Compound	Case	Functional	Remark	Result
a-HfF$_{4}$	ligand transfer F* + SnCl4 → Cl* + SnFCl3, which hands Cl to a top Hf atom (originally bonded to 6 F), simulation cell with a 1.39 nm² cross-section parallel to the surface	transition-state theory on HSE06-D3(BJ)//r2SCAN+rVV10	r2SCAN+rVV10 missed its lab check on barriers; a higher saddle may lie on the way; a lower path may exist; one site of one small amorphous model; the products lie above the transition state	log10 of the rate per empty site in s⁻¹ for gas-phase reactant at 1 Torr crossing the barrier at 150 °C 4.0; log10 of the rate per empty site in s⁻¹ for gas-phase reactant at 1 Torr crossing the barrier at 250 °C 3.2; log10 of the rate per empty site in s⁻¹ for gas-phase reactant at 1 Torr crossing the barrier at 350 °C 2.7; log10 of the rate constant (s⁻¹) from the adsorbed state at 150 °C 8.5; log10 of the rate constant (s⁻¹) from the adsorbed state at 250 °C 9.2; log10 of the rate constant (s⁻¹) from the adsorbed state at 350 °C 9.7
chlorine-passivated germanium (001) surface with 2×1 periodicity	reaction AsH3(g) + Cl* → AsH2* + HCl(g) (exchange with a surface group; the two bonds swap partners) at a surface Sn atom next to Ge, cell cross-section 2.56 nm² parallel to the surface	transition-state theory on ωB97M-V//r2SCAN+rVV10 with a CCSD(T) cluster correction	not checked against measurements	base-10 logarithm of the per-site rate (s⁻¹, per free site) of barrier crossing from the gas at 1 Torr and 300 °C -4.1; base-10 logarithm of the per-site rate (s⁻¹, per free site) of barrier crossing from the gas at 1 Torr and 400 °C -3.2; base-10 logarithm of the per-site rate (s⁻¹, per free site) of barrier crossing from the gas at 1 Torr and 500 °C -2.5; log10 of the rate constant in s⁻¹ from the adsorbed state at 300 °C 4.5; log10 of the rate constant in s⁻¹ from the adsorbed state at 400 °C 5.6